r2SCAN meta-GGA run on sinoite (N₂OSi₂), (010) surface plane finished: surface energy σ = 2.3 J/m^2
r2SCAN meta-GGA run on ZrMo2O8 [C2/c], (001) surface finished: surface energy σ = 0.6 J/m^2
r²SCAN+rVV10 run on Tl2MgGeSe4 [C2/c], (001) surface finished: surface energy σ = 0.2 J/m^2
r2SCAN meta-GGA run on NaTiPdAgBi2 [I212121], (100) surface finished: surface energy σ = 0.4 J/m^2
r2SCAN meta-GGA run on (101̄1) Ag₃Au₅S₄ surface [R3̄m, #166] finished: surface energy σ = 0.4 J/m^2
r2SCAN meta-GGA run on MnFe6Co2 [C2/m], (11-1) surface finished: surface energy σ = 2.5 J/m^2
r²SCAN+rVV10 run on (105) InN₂Zn surface [I4̄2d, #122] finished: surface energy σ = 0.1 J/m^2
r2SCAN meta-GGA run on (001) CsP₂Zn₂ surface [I4/mmm, #139] finished: surface energy σ = 0.3 J/m^2
r2SCAN meta-GGA run on (001) Cl₂CsGaS surface [Pnma, #62] finished: surface energy σ = 0.1 J/m^2
r2SCAN meta-GGA run on (310) GaLaN₃Sc surface [Cc, #9] finished: surface energy σ = 1.3 J/m^2
r²SCAN+rVV10 run on (118) Cd₂Hg₂Te₅Zn surface [I4̄m2, #119] finished: surface energy σ = 0.4 J/m^2
r2SCAN meta-GGA run on (110) Al₃Be₂Mn₂Rh₅Se₁₆ surface [P2/m, #10] (remark: may be polar) finished: surface energy σ = 0.7 J/m^2
r²SCAN+rVV10 run on (100) InMg surface [P4/mmm, #123] finished: surface energy σ = 0.8 J/m^2
r²SCAN+rVV10 run on (112̄3) BrINa₄Pb₂Sb₂ surface [R3m, #160] (remark: may be polar) finished: surface energy σ = 0.5 J/m^2
r2SCAN meta-GGA run on (101̄2) BLuO₃ surface [P6₃/m, #176] finished: surface energy σ = 1.4 J/m^2
r²SCAN+rVV10 run on perovskite BaZrS3 [Pnma], (001) surface finished: surface energy σ = 0.8 J/m^2